DFT results

At the DFT (r2SCAN) level, Sr4SbBiO (No. 107) (with the lattice vectors of Ba4SbBiO) (remark: without LO-TO splitting) shows a highest Γ-point phonon frequency of 299 cm-1.
At the PET-OMAD-S (machine-learned potential) level, La3YLu2Se3S3 (No. 8) (remark: without LO-TO splitting) shows a highest Γ-point phonon frequency of 277 cm-1.
At the PBEsol+D4 level, K2CaH3F (Immm) (+1% biaxial strain in the (001) plane, other dimensions held) (remark: without LO-TO splitting) shows a highest Γ-point phonon frequency of 1242 cm-1.
According to SevenNet-0 (machine-learned potential), Cs2AuBr (No. 166) (remark: without LO-TO splitting) has a highest Γ-point phonon frequency of 59 cm-1.
According to DFT (r2SCAN), Au3Sn2Pb (No. 155) (remark: without LO-TO splitting) has a highest Γ-point phonon frequency of 147 cm-1.
According to PET-MAD-S 1.6 (machine-learned potential), SrPb2S3 (No. 164) (remark: without LO-TO splitting) has a highest Γ-point phonon frequency of 245 cm-1.
According to DFT (PBEsol), HfVF6 (Fm-3m) (remark: without LO-TO splitting) has a highest Γ-point phonon frequency of 624 cm-1.
According to DFT (PBEsol), Mg2YRu2 (No. 139) (remark: without LO-TO splitting) has a highest Γ-point phonon frequency of 334 cm-1.
At the DFT (PBEsol) level, Cu2SiS3 (No. 44) (with the lattice vectors of Cu2GeS3) (remark: without LO-TO splitting) shows a highest Γ-point phonon frequency of 516 cm-1.
At the PET-OMAD-S+D3(BJ) (machine-learned potential) level, ordered Mg0.25Zn0.75WO4 (No. 3) (remark: without LO-TO splitting) shows a highest Γ-point phonon frequency of 894 cm-1.
At the MACE-MPA-0 (machine-learned potential) level, TaNbFe (No. 74) (remark: without LO-TO splitting) shows a highest Γ-point phonon frequency of 293 cm-1.
According to DFT (PBEsol), L12 VIr3 (remark: without LO-TO splitting) has a highest Γ-point phonon frequency of 185 cm-1.